DFT results

| Crystal | Symmetry | Theory | Remark | Maximum zone-center phonon frequency (no LO-TO splitting) [cm-1] |
|---|---|---|---|---|
| CaHNaO₄Si | P2₁ | r2SCAN meta-GGA | without LO-TO splitting | 2546 |
| AgMnS₄Ti | Imma | r2SCAN meta-GGA | has imaginary modes; without LO-TO splitting | 376 |
| NaY(BH4)4 | C2221 | r2SCAN meta-GGA | without LO-TO splitting | 2582 |
| C₂H₄Cl₂Pt | P1̄ | r2SCAN+rVV10 | without LO-TO splitting | 3231 |
| kurgantaite (SrCaB₅O₉Cl·H₂O) | - | r2SCAN meta-GGA | without LO-TO splitting | 3491 |
| H₅Na₃Ni | Cmcm | r2SCAN meta-GGA | without LO-TO splitting | 1901 |
| Cr₂Te₄Zn | Fd3̄m | r2SCAN+rVV10 | without LO-TO splitting | 263 |
| Ba₂Ir₃O₁₀ | C2/m | r2SCAN meta-GGA | has imaginary modes; without LO-TO splitting | 779 |
| Zn2GeSiP4 | I-4 | r2SCAN meta-GGA | without LO-TO splitting | 473 |
| lead sesquioxide | P2₁/c | r2SCAN meta-GGA | without LO-TO splitting | 565 |
| AgF₇Y₂ | R3̄m | r2SCAN meta-GGA | without LO-TO splitting | 517 |
| Au₃RbS₂ | P3̄m1 | r2SCAN+rVV10 | without LO-TO splitting | 340 |
| KGaH4 | Pnma | r2SCAN meta-GGA | without LO-TO splitting | 1900 |
| Tb2SnS5 | Pbam | r2SCAN meta-GGA | without LO-TO splitting | 347 |
| LaIn(AsO4)2 | I-4 | r2SCAN meta-GGA | without LO-TO splitting | 813 |
| AcB₂O₆Rb₃ | P3̄m1 | r2SCAN meta-GGA | has imaginary modes; without LO-TO splitting | 1194 |